{"compound": "the reaction Al(CH3)2Cl* → Al(CH3)2* + Cl* on Al/Ir-terminated IrAl(110) precovered with 2.9 CH2CHCH2 per nm²", "system": "1.02 nm² cell", "method": "optB88-vdW//rev-vdW-DF2", "remark": "the same calculation in rev-vdW-DF2 missed its lab check on clean surfaces' barriers; the layer rearranges into a higher form than its reference, and a lower one may exist; the clean surface's value is doubtful", "ΔΔE_TS (covered − clean, each vs. gas phase) [eV]": 0.81}
{"compound": "elementary step CH₃CH(CH₃)OH(ad) → CH₃C(CH₃)OH(ad) + H(ad) on acac-modified Rh(111) (ligand density 1.9 nm⁻²)", "system": "1.57 nm² cell, acac: acetylacetonate", "method": "rev-vdW-DF2", "remark": "this method missed its lab check on clean surfaces' barriers; the barrier may be too high, as the path starts above the reactants' lowest state; the clean surface's cell may differ in width", "ΔΔE_TS (covered − clean, each vs. gas phase) [eV]": 0.08}